Compound	Space group	Theory	Result
Cl3P2Y4	P-3m1	isotropic Eliashberg theory in PBEsol	superconducting critical temperature Tc from the isotropic Eliashberg equations 0.7 K
BaCu2Te2	Pnma	perturbation theory (r2SCAN)	ε∞ used in AMSET 10.3
HgRh4Y3	R-3m	DFT-r2SCAN	mass per unit volume 9.65 g cm⁻³; signed distance to the hull of all other phases (positive above) 33 meV atom⁻¹; E_coh 5.05 eV per atom; DOS(EF) 0.28 per eV per atom
Cs2GeLi2O4	P-1	DFT-r2SCAN	largest principal value of the r2SCAN BTE lattice thermal conductivity tensor at 300 K 1.31 W/(m·K)
defect chalcopyrite zinc gallium telluride	I-4	at 0 K, r2SCAN	largest component of the clamped Pockels tensor 6.07 pm/V; maximum clamped n³r/ε (ε along the applied field) 13.96 pm/V; clamped (n³r)_max 161.7 pm/V
BaMgSi	P4/nmm	Meep, on r2SCAN	extinction ratio of the wire grid at 365 nm 34.0 dB; transmission of the wire grid at 365 nm 66 %
FeSb3(PO4)6	R3	r2SCAN+U, with HSE06's ε∞	static dielectric constant ε0 7
O9TiV3	Cc	r2SCAN+U	lowest zone-center optical phonon frequency 53 cm-1